{"formula": "Hf₀.₅Zr₀.₅O₂:(Y,Cl) in the polar Pca2₁ phase, 6.25% cation-site Y and 3.12% anion-site Cl", "case": "stress-free, one quasi-random Hf15Zr15Y2O62Cl2 cell, single domain, axis 1 the long one and 3 along the polarization as counted from fluorite", "xc": "LDA", "remark": "not checked against measurements", "d33 [pm/V]": -3.6, "d31 [pm/V]": -0.9, "d32 [pm/V]": -2.7, "d15 [pm/V]": -1.7, "d24 [pm/V]": 7.4, "thin-film piezoelectric coefficient d33,f along c, substrate-clamped [pm/V]": -4.85}